Simulation summary

Calculations on a sheet of WMoS4 with PBE yield an effective mass of electrons of 0.41 m_e.

With LDA, we obtain for SnGe3Se4 (Pm) (+1.5% biaxial strain in the (001) plane) an effective mass of electrons of 0.37 m_e.

With PBE+D3, we obtain for BrF$_{3}$ (Cmc2$_{1}$, no. 36) an effective mass of electrons of 1.49 m_e.

When unstrained BaO3Ti (P4mm) is measured, the electron mass is 6.5 m_e. Calculations on cubic BaO$_{3}$Ti (Pm$\bar{3}$m, no. 221) (+0.5% axial strain in the [110] direction) with PBEsol yield an effective mass of electrons of 0.57 m_e.

With PBEsol, we obtain for W3MoSe8 (P-6m2) (+0.5% biaxial strain in the (0001) plane) an effective mass of electrons of 0.49 m_e.

Calculations on BaO$_{6}$SrZr$_{2}$ (Imm2, no. 44) with BLYP yield an effective mass of electrons of 0.66 m_e.

With r2SCAN, we obtain for GaIn$_{3}$P$_{3}$Sb (Pmm2, no. 25) (remark: doubtful: the gap is so narrow that the bands may be inverted) an effective mass of electrons of 0.06 m_e.

With LDA, we obtain for In4Se3S (P3m1) (remark: doubtful: the gap is so narrow that the bands may be inverted) an effective mass of electrons of 0.06 m_e.

With PBE, we obtain for Au$_{7}$O$_{4}$Tl (C2/m, no. 12) an effective mass of electrons of 0.89 m_e.

Calculations on C$_{2}$GaV (Cm, no. 8) (under biaxial strain of +1.5% in the (001) plane) with r2SCAN yield an effective mass of electrons of 1.20 m_e.

Calculations on BiCs$_{2}$F$_{6}$In (Fm$\bar{3}$m, no. 225) with r2SCAN yield an effective mass of electrons of 0.43 m_e.

Calculations on Ba2SrHf3O9 (P4/mmm) with PBEsol yield an effective mass of electrons of 0.46 m_e.

Calculations on Zr3Sn3N8 (R-3m) with PBEsol yield an effective mass of electrons of 0.53 m_e.

With PBEsol, we obtain for C$_{2}$PbSi (P3m1, no. 156) (remark: doubtful: the gap is so narrow that the bands may be inverted) an effective mass of electrons of 0.30 m_e.

With PBEsol, we obtain for HfZrO4 (P21/m) an effective mass of electrons of 0.81 m_e.

With vdW-DF-cx, we obtain for WSeTe (P-6m2) (+3% biaxial strain in the (0001) plane) (remark: doubtful: the gap is so narrow that the bands may be inverted) an effective mass of electrons of 0.46 m_e.

Calculations on Cs$_{2}$GeI$_{6}$Pb (Fm$\bar{3}$m, no. 225) (under biaxial strain of +3% in the (001) plane) with vdW-DF-cx yield an effective mass of electrons of 0.13 m_e.

With PBEsol, we obtain for AlAs$_{3}$Ga$_{2}$ (Imm2, no. 44) (under biaxial strain of +3% in the (001) plane) an effective mass of electrons of 0.04 m_e.

With PBE, we obtain for ZnWO4 (P2/c) (remark: doubtful: the differences between the cells may be largely numerical noise or rounding) an effective mass of electrons of 1.33 m_e.

With optB88-vdW, we obtain for Ge$_{2}$HfO$_{8}$Ti (Pmm2, no. 25) (+3% axial strain along [010] at fixed cross-section) an effective mass of electrons of 0.38 m_e.

Calculations on GeBi3SbTe7 (P3m1) (+2.4% biaxial strain in the (0001) plane, other dimensions held) with rev-vdW-DF2 yield an effective mass of electrons of 0.11 m_e.

With LAK, we obtain for GeSi$_{9}$ (Cm, no. 8) (+2% axial strain in the [010] direction) an effective mass of electrons of 0.30 m_e.

Calculations on Ba2TiSnO6 (P4/mmm) (+2.4% uniaxial strain along [001], other dimensions held) with SCAN yield an effective mass of electrons of 0.39 m_e.

With r2SCAN, we obtain for CdMgSSe (Pmm2) an effective mass of electrons of 0.20 m_e.